According to TASK, the (11-20) surface of CsKCd2Sb2 (P-3m1) (9.6 Å film) has an ionization potential of 3.62 eV.